Simulation summary

Compound & Symmetry & Theory & Result \\
\hline
delafossite silver indium oxide & R-3m & DFT (r2SCAN) & c$_{44}$ 9.65 GPa; Voigt-Reuss-Hill Poisson ratio ν$_{VRH}$ 0.385 \\
NiCu2Al3 & P4/mmm & PET-OMat-S (machine-learned potential) & c$_{44}$ 87.29 GPa; Voigt-Reuss-Hill Poisson ratio ν$_{VRH}$ 0.358 \\
HfTaFe$_{4}$ & F-43m & HISS & c$_{44}$ 75.55 GPa; largest local magnetic moment (spin contribution) 3.111 μB; Voigt-Reuss-Hill Poisson ratio ν$_{VRH}$ 0.274 \\
Sr2RuCuO6 & I4/m & MACE-MPA-0 (machine-learned potential) & c$_{44}$ 40.42 GPa; Voigt-Reuss-Hill Poisson ratio ν$_{VRH}$ 0.356; longitudinal wave velocity of the polycrystalline aggregate 5.391 km s⁻¹; S-wave velocity of the polycrystalline material 2.548 km s⁻¹; Θ$_{D}$ (elastic) 367.8 K \\
Li$_{2}$Ba$_{2}$SbBi & P-6m2 & PET-OMat-S (machine-learned potential) & c$_{44}$ 22.73 GPa; Voigt-Reuss-Hill Poisson ratio ν$_{VRH}$ 0.197; longitudinal wave velocity of the polycrystalline aggregate 3.263 km s⁻¹; S-wave velocity of the polycrystalline material 2.005 km s⁻¹; Θ$_{D}$ (elastic) 204.9 K \\
PoSbBr & P3m1 & DFT (LDA) & c$_{44}$ 22.86 GPa; Voigt-Reuss-Hill Poisson ratio ν$_{VRH}$ 0.276 \\
CaMgGe & P4/nmm & DFT-PBEsol & c$_{44}$ 34.15 GPa; Voigt-Reuss-Hill Poisson ratio ν$_{VRH}$ 0.221; longitudinal wave velocity of the polycrystalline aggregate 5.322 km s⁻¹; S-wave velocity of the polycrystalline material 3.186 km s⁻¹; Θ$_{D}$ (elastic) 368.1 K \\
Sc$_{10}$Ga$_{3}$As$_{3}$ & P-62m & hybrid DFT (HSE06) & c$_{44}$ 66.11 GPa; Voigt-Reuss-Hill Poisson ratio ν$_{VRH}$ 0.184 \\
NiCu$_{2}$Zn$_{3}$ & P4/mmm & PET-OMat-S (machine-learned potential) & c$_{44}$ 79.66 GPa; Voigt-Reuss-Hill Poisson ratio ν$_{VRH}$ 0.339; longitudinal wave velocity of the polycrystalline aggregate 4.632 km s⁻¹; S-wave velocity of the polycrystalline material 2.285 km s⁻¹; Θ$_{D}$ (elastic) 327.8 K \\
Sc$_{4}$AgCu$_{2}$Ga & R-3m & PET-MAD-S 1.6 (machine-learned potential) & c$_{44}$ 35.86 GPa; Voigt-Reuss-Hill Poisson ratio ν$_{VRH}$ 0.284; longitudinal wave velocity of the polycrystalline aggregate 5.012 km s⁻¹; S-wave velocity of the polycrystalline material 2.754 km s⁻¹; Θ$_{D}$ (elastic) 347.9 K \\
Y$_{3}$Au$_{5}$ & P-62m & PET-OMat-S (machine-learned potential) & c$_{44}$ 36.37 GPa; Voigt-Reuss-Hill Poisson ratio ν$_{VRH}$ 0.340; longitudinal wave velocity of the polycrystalline aggregate 3.366 km s⁻¹; S-wave velocity of the polycrystalline material 1.659 km s⁻¹; Θ$_{D}$ (elastic) 196.4 K \\
Cs$_{3}$Au$_{2}$I & P4/mmm & PET-OMat-S (machine-learned potential) & c$_{44}$ 5.21 GPa; Voigt-Reuss-Hill Poisson ratio ν$_{VRH}$ 0.238 \\
Cs$_{2}$MgCdSb$_{2}$ & P-4m2 & DFT-PBEsol & c$_{44}$ 6.87 GPa; Voigt-Reuss-Hill Poisson ratio ν$_{VRH}$ 0.254; longitudinal wave velocity of the polycrystalline aggregate 2.605 km s⁻¹; S-wave velocity of the polycrystalline material 1.496 km s⁻¹; Θ$_{D}$ (elastic) 150.9 K \\
Ca$_{4}$In$_{3}$ & R-3 & PET-OMat-S (machine-learned potential) & c$_{44}$ 14.24 GPa; Voigt-Reuss-Hill Poisson ratio ν$_{VRH}$ 0.302; longitudinal wave velocity of the polycrystalline aggregate 3.559 km s⁻¹; S-wave velocity of the polycrystalline material 1.895 km s⁻¹; Θ$_{D}$ (elastic) 202.7 K \\
Mn$_{4}$GaC$_{2}$As & P-6m2 & PET-OMat-S (machine-learned potential) & c$_{44}$ 54.98 GPa; Voigt-Reuss-Hill Poisson ratio ν$_{VRH}$ 0.349; longitudinal wave velocity of the polycrystalline aggregate 6.110 km s⁻¹; S-wave velocity of the polycrystalline material 2.939 km s⁻¹; Θ$_{D}$ (elastic) 437.7 K \\
GaGeSe & R-3m & PET-OMat-S+D3(BJ) (machine-learned potential) & c$_{44}$ 12.00 GPa; Voigt-Reuss-Hill Poisson ratio ν$_{VRH}$ 0.257 \\
NaCa3Ta4N8 & R-3m & PET-MAD-S 1.6 (machine-learned potential) & c$_{44}$ 118.2 GPa; largest normal-mode wavenumber at the simulation cell's Brillouin-zone center 663.0 cm-1; mixing energy relative to CaTaN$_{2}$ and NaTaN$_{2}$ in the R-3m structure -8.492 meV atom⁻¹; Voigt-Reuss-Hill Poisson ratio ν$_{VRH}$ 0.224; longitudinal wave velocity of the polycrystalline aggregate 6.646 km s⁻¹; S-wave velocity of the polycrystalline material 3.962 km s⁻¹ \\
Pb$_{2}$Sn$_{2}$S$_{3}$Se & R-3m & SevenNet-0 (machine-learned potential) & c$_{44}$ 27.39 GPa; Voigt-Reuss-Hill Poisson ratio ν$_{VRH}$ 0.389; longitudinal wave velocity of the polycrystalline aggregate 3.195 km s⁻¹; S-wave velocity of the polycrystalline material 1.362 km s⁻¹; Θ$_{D}$ (elastic) 153.2 K \\
Ti$_{2}$CoPd & Cmmm & SevenNet-l3i5 (machine-learned potential) & c$_{44}$ 42.01 GPa; Voigt-Reuss-Hill Poisson ratio ν$_{VRH}$ 0.392; longitudinal wave velocity of the polycrystalline aggregate 4.913 km s⁻¹; S-wave velocity of the polycrystalline material 2.069 km s⁻¹; Θ$_{D}$ (elastic) 285.1 K \\
LaIr$_{2}$Al$_{2}$ & P4/nmm & PET-OMat-S (machine-learned potential) & c$_{44}$ 30.16 GPa; Voigt-Reuss-Hill Poisson ratio ν$_{VRH}$ 0.374; longitudinal wave velocity of the polycrystalline aggregate 4.154 km s⁻¹; S-wave velocity of the polycrystalline material 1.865 km s⁻¹; Θ$_{D}$ (elastic) 234.1 K \\
Nb2Co3Zn2 & R-3m & MACE-MPA-0 (machine-learned potential) & c$_{44}$ 35.76 GPa; Voigt-Reuss-Hill Poisson ratio ν$_{VRH}$ 0.337; longitudinal wave velocity of the polycrystalline aggregate 5.289 km s⁻¹; S-wave velocity of the polycrystalline material 2.621 km s⁻¹; Θ$_{D}$ (elastic) 360.6 K \\
LaZn3Ge & Fmm2 & MACE-MPA-0 (machine-learned potential) & c$_{44}$ 50.44 GPa; Voigt-Reuss-Hill Poisson ratio ν$_{VRH}$ 0.274; longitudinal wave velocity of the polycrystalline aggregate 4.330 km s⁻¹; S-wave velocity of the polycrystalline material 2.417 km s⁻¹; Θ$_{D}$ (elastic) 295.6 K \\
Pt5Cu4 & I4/mmm & MACE-MPA-0 (machine-learned potential) & c$_{44}$ 82.46 GPa; Voigt-Reuss-Hill Poisson ratio ν$_{VRH}$ 0.357; longitudinal wave velocity of the polycrystalline aggregate 4.138 km s⁻¹; S-wave velocity of the polycrystalline material 1.949 km s⁻¹; Θ$_{D}$ (elastic) 270.0 K \\
LaScPd2Ga2 & P-3m1 & PET-MAD-S 1.6 (machine-learned potential) & c$_{44}$ 19.60 GPa; Voigt-Reuss-Hill Poisson ratio ν$_{VRH}$ 0.352; longitudinal wave velocity of the polycrystalline aggregate 3.990 km s⁻¹; S-wave velocity of the polycrystalline material 1.908 km s⁻¹; Θ$_{D}$ (elastic) 234.8 K \\
Y$_{3}$Au$_{2}$Ag$_{3}$ & P-62m & PET-OMat-S (machine-learned potential) & c$_{44}$ 31.57 GPa; Voigt-Reuss-Hill Poisson ratio ν$_{VRH}$ 0.334; longitudinal wave velocity of the polycrystalline aggregate 3.503 km s⁻¹; S-wave velocity of the polycrystalline material 1.751 km s⁻¹; Θ$_{D}$ (elastic) 205.5 K \\
Hf$_{2}$GaC & R-3m & PET-MAD-S 1.6 (machine-learned potential) & c$_{44}$ 73.17 GPa; Voigt-Reuss-Hill Poisson ratio ν$_{VRH}$ 0.218; longitudinal wave velocity of the polycrystalline aggregate 4.844 km s⁻¹; S-wave velocity of the polycrystalline material 2.910 km s⁻¹; Θ$_{D}$ (elastic) 378.7 K \\
PdPt$_{2}$Sb$_{2}$ & R-3m & MACE-MPA-0 (machine-learned potential) & c$_{44}$ 36.97 GPa; Voigt-Reuss-Hill Poisson ratio ν$_{VRH}$ 0.432; longitudinal wave velocity of the polycrystalline aggregate 3.349 km s⁻¹; S-wave velocity of the polycrystalline material 1.161 km s⁻¹; Θ$_{D}$ (elastic) 144.1 K \\
Au5Ag2Cu & I4/mmm & DFT-PBEsol & c$_{44}$ 46.68 GPa; Voigt-Reuss-Hill Poisson ratio ν$_{VRH}$ 0.411; longitudinal wave velocity of the polycrystalline aggregate 3.504 km s⁻¹; S-wave velocity of the polycrystalline material 1.364 km s⁻¹; Θ$_{D}$ (elastic) 181.7 K \\
CsBrF & I4/mmm & DFT (r2SCAN) & c$_{44}$ 4.80 GPa; Voigt-Reuss-Hill Poisson ratio ν$_{VRH}$ 0.327; longitudinal wave velocity of the polycrystalline aggregate 2.721 km s⁻¹; S-wave velocity of the polycrystalline material 1.379 km s⁻¹; Θ$_{D}$ (elastic) 146.7 K \\
Co$_{2}$PdNi & P3m1 & EAM (force field) & c$_{44}$ 51.46 GPa; Voigt-Reuss-Hill Poisson ratio ν$_{VRH}$ 0.345 \\
Pb$_{5}$SSe$_{2}$Te$_{2}$ & C2/m & PET-MAD-S 1.6 (machine-learned potential) & c$_{44}$ 36.93 GPa; Voigt-Reuss-Hill Poisson ratio ν$_{VRH}$ 0.288; longitudinal wave velocity of the polycrystalline aggregate 3.070 km s⁻¹; S-wave velocity of the polycrystalline material 1.675 km s⁻¹; Θ$_{D}$ (elastic) 176.8 K \\
La3Pd2Ag & R-3c & SevenNet-0 (machine-learned potential) & c$_{44}$ 11.24 GPa; Voigt-Reuss-Hill Poisson ratio ν$_{VRH}$ 0.421; longitudinal wave velocity of the polycrystalline aggregate 3.182 km s⁻¹; S-wave velocity of the polycrystalline material 1.175 km s⁻¹; Θ$_{D}$ (elastic) 128.9 K \\